Calculated properties

TiTaCo2 (space group P4/mmm) by EAM (force field) (remark: without LO-TO splitting) -> highest Γ-point phonon frequency 290 1/cm
tetragonal TlIn₂P₃ (space group I-4m2) by DFT-PBE -> atomic volume 27 Å^3/atom
trigonal MgZnSSe (space group P3m1) by PBE+D3(BJ) -> atomic volume 23 Å^3/atom
rock-salt sodium fluoride (space group Fm-3m), -1% uniaxial strain along [110] by PBE0@PBE -> calculated lowest direct band-gap energy E_dir 9.044 eV; vs expt.: unstrained NaF (Fm-3m): band gap 11.5 eV (approximate value)
trigonal Sn₄Se₅Te₃ (space group P3m1) by DFT (LDA) -> density of states N(E) averaged over approximately EF ± 0.4 eV 0.461 states/eV per atom
cuprite (red copper oxide), +2.4% biaxial strain in the (001) plane, other dimensions held by HSE03 -> calculated energy band gap 1.7 eV; vs expt.: unstrained Cu2O (Pn-3m): band gap 2.0 eV (bulk)
Sr3Ir2O7 (space group I4/mmm) by DFT-PBEsol -> atomic volume 13 Å^3/atom
rhombohedral Li₈TiO₆ (space group R-3) by DFT-PBE (remark: doubtful) -> electron effective mass 3.99 m_e
TiNiCu2Al8 (space group P422), -2.4% biaxial strain in the (110) plane by SevenNet-l3i5 (machine-learned potential) -> strain-induced change in total energy 5.783 meV per atom, average in-plane stress (σxx + σyy)/2 (tensile > 0) -2.541 GPa
zinc-blende gallium bismide (space group F-43m), -0.8% uniaxial strain along [001] by PET-OMat-S (machine-learned potential) -> strain-induced change in total energy 0.130 meV per atom, uniaxial stress (+ tensile, − compressive) -0.209 GPa
In7GaTeSe7 (space group P3m1) by DFT-HSE06 -> calculated lowest direct band-gap energy E_dir 0.929 eV
rhombohedral Sc₄AlN₅ (space group R-3m) by DFT (LDA) -> atomic volume 10 Å^3/atom
NaCl-type neodymium monosulfide, +1% biaxial strain in the (001) plane by DFT-PBEsol -> density of states N(E) averaged over approximately EF ± 0.2 eV 7.284 states/eV per atom, average electron speed at the Fermi level 0.372 10⁵ m/s, DOS spin polarization near EF 96.26 %, max. atomic spin moment ms 3.446 μB
monoclinic SiO₂ (silicon(IV) oxide) (space group Cc), -3.6% uniaxial strain along [010], other dimensions held by DFT-PBEsol -> strain-induced change in total energy 4.328 meV per atom, uniaxial stress (+ tensile, − compressive) -2.185 GPa
trigonal Cd₃Hg₃Be₅ZnS₁₂ (space group P31m), -1.5% biaxial strain in the (0001) plane by HSE06@PBE -> calculated lowest direct band-gap energy E_dir 1.663 eV
zinc-blende ZrC (space group F-43m) by PET-OMat-S (machine-learned potential) -> energy relative to the rock-salt phase 617.2 meV per atom